Computed values

r²SCAN+rVV10 run on Mg2Ga2Se5 (P-3m1, #164), at a temperature of 600 K finished: frequency below which heat is carried (50%) = 54 cm-1, frequency below which heat is carried (90%) = 101 cm-1
DFT-r2SCAN run on LaCr4Se8 (R-3m, #166), at a temperature of 300 K finished: frequency below which heat is carried (50%) = 41 cm-1, frequency below which heat is carried (90%) = 92 cm-1
r²SCAN+rVV10 run on MgBeSn2As4 (I-4), at 600 K finished: frequency below which heat is carried (50%) = 40 cm-1, frequency below which heat is carried (90%) = 91 cm-1
r²SCAN+U run on Na2Li3FeO4 (Pnnm), at 300 K finished: frequency below which heat is carried (50%) = 62 cm-1, frequency below which heat is carried (90%) = 171 cm-1
r²SCAN+rVV10 run on TlNdSe2 (R-3m, #166), at a temperature of 300 K finished: frequency below which heat is carried (50%) = 36 cm-1, frequency below which heat is carried (90%) = 141 cm-1
DFT-r2SCAN run on zircon-type YbPO4, at a temperature of 600 K finished: frequency below which heat is carried (50%) = 70 cm-1, frequency below which heat is carried (90%) = 181 cm-1
r²SCAN+rVV10 run on Li2TeO3 (C2/c), at 600 K finished: frequency below which heat is carried (50%) = 60 cm-1, frequency below which heat is carried (90%) = 275 cm-1
DFT-r2SCAN run on Ba3Mn2S7 (I4/mmm, #139), at a temperature of 300 K finished: frequency below which heat is carried (50%) = 51 cm-1, frequency below which heat is carried (90%) = 192 cm-1
DFT-r2SCAN run on Y2GeO5 (C2/c, #15), at a temperature of 300 K finished: frequency below which heat is carried (50%) = 55 cm-1, frequency below which heat is carried (90%) = 178 cm-1
DFT-r2SCAN run on Zn4InGaO7 (P63/mmc, #194), at a temperature of 600 K finished: frequency below which heat is carried (50%) = 83 cm-1, frequency below which heat is carried (90%) = 177 cm-1
DFT-r2SCAN run on Y4GeO8 (Pnma, #62), at a temperature of 300 K finished: frequency below which heat is carried (50%) = 72 cm-1, frequency below which heat is carried (90%) = 196 cm-1
DFT-r2SCAN run on RhTaO4 (I41md, #109), at a temperature of 300 K finished: frequency below which heat is carried (50%) = 68 cm-1, frequency below which heat is carried (90%) = 204 cm-1
DFT-r2SCAN run on MgBeO2 (Pna21, #33), at a temperature of 600 K finished: frequency below which heat is carried (50%) = 123 cm-1, frequency below which heat is carried (90%) = 421 cm-1
DFT-r2SCAN run on Na2BeSe2 (Ibam, #72), at a temperature of 300 K finished: frequency below which heat is carried (50%) = 46 cm-1, frequency below which heat is carried (90%) = 146 cm-1
DFT-r2SCAN run on La3AlO6 (Cmc21), at 600 K finished: frequency below which heat is carried (50%) = 48 cm-1, frequency below which heat is carried (90%) = 304 cm-1
r²SCAN+rVV10 run on SrCa5Te6 (C2/m, #12), at a temperature of 300 K finished: frequency below which heat is carried (50%) = 44 cm-1, frequency below which heat is carried (90%) = 85 cm-1